DFT results

Pb4SSe2Te (#160), -1.5% biaxial strain in the (11-20) plane | DFT (PBEsol) | volume: 28.3 Å³ per atom